Calculated properties

At the PBEsol level, the band of the wag of SiH2 bonded to two Si (one mode per cell) at the reacting site after the step Si2H6(g) → Si2H5* + H* (at two neighbouring top atoms (bare Si and bare Si)) on Si(111) covered with hydrogen except at the reacting site (computational cell 1.2 nm² in area) (remark: not checked against measurements; the product may have lower forms; rough, from few k-points) shows an infrared intensity (per cell, summed over both in-plane directions) of 44 km/mol.
According to rev-vdW-DF2, the band of the antisymmetric Al-O stretch of OH bonded to Al (one mode per cell) at the reacting site before the step Al-O-H* + HfCl4 → Al-O-HfCl3* + HCl (earlier: AlMe3 monomer binds at O-H and loses Me as CH4, then H2O replaces the grafted group's Me with OH, releasing CH4 (twice)) on SiO2(101) (α-cristobalite, 4.9 single silanols/nm²) (computational cell 1.6 nm² in area) (remark: not checked against measurements) has an infrared intensity (per cell, field normal to the surface) of 9.0 km/mol.
At the PBEsol level, the band of the antisymmetric deformation of CH3 bonded to Si (mixed with the antisymmetric deformation of CH3 bonded to N; umbrella of CH3 bonded to N; 5 modes per cell) at the reacting site after the step SiMe3* → SiMe2* + Me* (earlier: SiMe3(NMe2) dissociates at its bond to NMe2) on bare Ir(111) (1.0 nm² cell) (remark: not checked against measurements; the product may have lower forms) shows an infrared intensity (per cell, field normal to the surface) of 0.9 km/mol.
According to PBEsol, the band of the wag of NH2 bonded to Hf (mixed with the rock of NH2 bonded to Hf; one mode per cell) at the reacting site before the step N-H* + N-Hf(NH2)3* → (N)2Hf(NH2)2* + NH3 (earlier: HfCl4 binds at N-H and loses Cl as HCl, then NH3 replaces the grafted group's Cl with NH2, releasing HCl (three times)) on AlN(10-10) with all Al on-top sites singly occupied by NH2 and all N on-top sites by H (computational cell 0.9 nm² in area) (remark: not checked against measurements; another conformer than in r2SCAN+rVV10; less sure, as it couples to atoms that were held) has an infrared intensity (per cell, field normal to the surface) of 6.0 km/mol.
According to rev-vdW-DF2, the band of the N-H stretch of hydrogen-bonded NH2 bonded to Si (the higher in wavenumber of 2 such; one mode per cell) at the reacting site before the step N-Hf(NH2)(NMe2)2* + NH3 → N-Hf(NH2)2(NMe2)* + HNMe2 (earlier: Hf(NMe2)4 binds at N-H and loses NMe2 as HNMe2, then NH3 replaces the grafted group's NMe2 with NH2, releasing HNMe2) on β-Si3N4(0001) with NH2 and NH coverages of 6.0 and 6.0 nm⁻² (computational cell 1.5 nm² in area) (remark: not checked against measurements) has an infrared intensity (per cell, field normal to the surface) of 10 km/mol.
According to rev-vdW-DF2, the band of the bend of OH bonded to two Hf (mixed with the antisymmetric Hf-O stretch of O bonded to two Hf; the 4th highest in wavenumber of 4 such; one mode per cell) at the reacting site after the step O-H* + Hf(OMe)4 → O-Hf(OMe)3* + MeOH on hydroxylated m-HfO2(-111) surface (OH coverage: 2.3 nm⁻² terminal, 2.3 nm⁻² bridging) (computational cell 1.3 nm² in area) (remark: not checked against measurements; the product may have lower forms) has an infrared intensity (per cell, field normal to the surface) of 40 km/mol.
At the PBEsol level, the band of the antisymmetric N-H stretch of weakly hydrogen-bonded NH2 bonded to two Mo (one mode per cell) at the reacting site after the step NH3 → NH2* + H* (NH3 dissociates at a bond to H) on Mo(110) covered by half a monolayer of O in 3-fold hollow sites with (2×1) periodicity (computational cell 1.1 nm² in area) (remark: not checked against measurements; the product may have lower forms) shows an infrared intensity (per cell, field normal to the surface) of 0.8 km/mol.
According to rev-vdW-DF2, the band of the Al-O stretch of OH bonded to Al and In (mixed with the symmetric Al-C stretch of CH3 bonded to Al; 2 modes per cell) at the reacting site after the step O-H* + AlMe3 → O-AlMe2* + CH4 on amorphous InGaZnO4 surface model (OH coverage = 6.9 nm⁻²) (computational cell 1.2 nm² in area) (remark: not checked against measurements; one small patch, and a learned potential made the glass; the product may have lower forms) has an infrared intensity (per cell, field normal to the surface) of 10 km/mol.
At the PBEsol level, the band of the O-H stretch of hydrogen-bonded OH bonded to two Al (the higher in wavenumber of 2 such; one mode per cell) at the reacting site before the step O-H* + O-Hf(OH)3* → (O)2Hf(OH)2* + H2O (earlier: HfCl4 binds at O-H and loses Cl as HCl, then H2O replaces the grafted group's Cl with OH, releasing HCl (three times)) on hydroxylated α-Al2O3(0001) surface with 15.3 bridging OH groups per nm² (computational cell 1.4 nm² in area) (remark: not checked against measurements; rough, from few k-points) shows an infrared intensity (per cell, summed over both in-plane directions) of 180 km/mol.
At the PBEsol level, the band of the Hf-O stretch of O bonded to Hf and three La (mixed with the skeletal bend at La bonded to eight O; one mode per cell) at the reacting site after the step O-HfCl3* + H2O → O-HfCl2(OH)* + HCl (earlier: HfCl4 binds at O-H and loses Cl as HCl) on hydroxylated (0001) surface of hexagonal La2O3 with 10.0 OH groups per square nanometer (computational cell 1.2 nm² in area) (remark: not checked against measurements; one of several forms of this termination; the product may have lower forms; rough, from few k-points) shows an infrared intensity (per cell, summed over both in-plane directions) of 270 km/mol.
At the PBEsol level, the band of the in-plane vibration of H bonded to three Ru (the 3rd highest in wavenumber of 3 such; 2 modes per cell) at the reacting site after the step SiH2Cl* → SiH2* + Cl* (earlier: SiH2Cl2 dissociates at its bond to Cl) on pristine Ru(0001) slab (computational cell 1.0 nm² in area) (remark: not checked against measurements; two H had left the Si atom beforehand, which the equation doesn't show; the product may have lower forms) shows an infrared intensity (per cell, field normal to the surface) of 0.2 km/mol.
According to PBEsol, the band of the bend of CH bonded to two C and three W (mixed with the C-C stretch of CH bonded to two C and two W; bend of CH bonded to two C and W; the 2nd highest in wavenumber of 3 such; one mode per cell) at the reacting site after the step RuCp2 → Ru(C5H5)* + C5H5* on pristine W(110) slab (computational cell 1.1 nm² in area) (remark: not checked against measurements; the product may have lower forms) has an infrared intensity (per cell, field normal to the surface) of 0.5 km/mol.